Within hybrid DFT (HSE06), an Al dopant on a Zr site adjacent to an Y dopant on a Hf site in HfZrO4 (hafnium zirconium oxide) (space group Pc, No. 7) (polar orthorhombic phase, Hf and Zr in alternate (001) planes, charge -1, spin 1/2, about C1 symmetry, nucleus: Zr with 7 O at 2.03 to 2.31 Å, 4.67 Å from the atom with the most spin) (remark: this charge is never the stable one; the isotropic part is numerically unsure by about 3 MHz; the isotropic part lacks core polarization) is found to have a principal ⁹¹Zr hyperfine value (smallest in size) of -1.89 MHz, a principal ⁹¹Zr hyperfine value (middle in size) of -1.94 MHz and a principal ⁹¹Zr hyperfine value (largest in size) of -4.28 MHz. Within HSE06 on r2SCAN geometries, an O atom (bonded to 3 Ga; 2.51 Å from the defect) at an O vacancy holding two H (charge +2; as one H on metal and a hydroxyl; the missing O was bonded to 1 In and 2 Ga; nearest metals Ga at 1.8 Å, Ga at 1.9 Å, In at 2.3 Å, Ga at 3.1 Å and Ga at 3.3 Å) in non-crystalline In-Ga oxide of metal composition In:Ga = 1:5 (remark: such values missed their lab check; a learned potential made the glass) is found to have a quadrupole coupling C_Q of ¹⁷O of 3.74 MHz. the reaction of BH2CH3 with H2 to form BH3 and CH4 in the gas phase was studied in CCSD(T)//ωB97X-D3(BJ), where its reaction enthalpy at 298 K equals -4.8 kJ/mol. Within optB88-vdW//rev-vdW-DF2, the reaction Al(N(CH3)2)3* → Al(N(CH3)2)2* + N(CH3)2* on Al-terminated RuAl(100) precovered with 1.9 (EtCp) per nm² (1.61 nm² cell) (remark: the same calculation in rev-vdW-DF2 missed its lab check on clean surfaces' barriers; the layer has a lower arrangement that the search missed; the layer rearranges into a higher form than its reference, and a lower one may exist; the search may have missed a lower arrangement of the layer) is found to have an energy of the transition state relative to the gas-phase reactant of -1.63 eV and an energy of the transition state less that on the clean surface, both relative to the gas of 0.64 eV. Within hybrid DFT (HSE06), an Al dopant on a Si site adjacent to a P dopant on a Si site in zircon-type HfSiO4 (charge +1, spin 1/2, about Cs symmetry, nucleus: O with 1 Si at 1.63 Å and 2 Hf at 2.11 to 2.31 Å, 2.77 Å from the atom with the most spin, mean of 2 alike) is found to have a principal ¹⁷O hyperfine value (smallest in size) of 0.44 MHz, a principal ¹⁷O hyperfine value (middle in size) of 0.56 MHz, a principal ¹⁷O hyperfine value (largest in size) of -16.9 MHz and a core-polarization part of the isotropic ¹⁷O hyperfine coupling of 4.60 MHz. An O atom (bonded to 1 O at 1.44 Å and 2 Hf at 2.23 to 2.25 Å; 2.8 Å from the defect's centre; 1.2 Å into the amorphous HfO2 from the interface) at In on Hf's site (charge +1; 0.6 Å into the amorphous HfO2 from the interface) in a stack of a-HfO2-coated a-InGaZn4O7 was studied in HSE06 ΔSCF (remark: atoms' shifts narrowly missed their lab check; one small model of the interface; includes a wider rearrangement of the stack), where its core-level O 1s binding-energy shift (relative to the same atom without the defect) equals 2.05 eV. An ordered monolayer of the carboxylic acid C5H10O2 (R-COOH → RCOO* + ½ H2, R = butyl) on clean Pt(111) single-crystal surface (molecular coverage 3.75 nm⁻², 1 per periodic cell) was studied in optB88-vdW on rev-vdW-DF2 geometries (remark: not checked against measurements), where its reaction energy per molecule (from the uncoated surface and the gas, negative if favourable) equals -0.76 eV. Within B3LYP-D4/C-PCM, the third intermediate in the aqueous cleavage of the Si-N bond of Si(NHSiH3)2(NH2)-NHSiH3 (a cluster model of silicon nitride) by HF with HCl (3 further explicit waters, etchant at 1 mol/L, its parts already together, associative path; at this point: adduct) is found to have a Si-N distance (bond to the leaving group) of 1.860 Å, a Si-F distance (new bond) of 1.731 Å and an angle between the new bond and the bond to the leaving group of 89 degrees.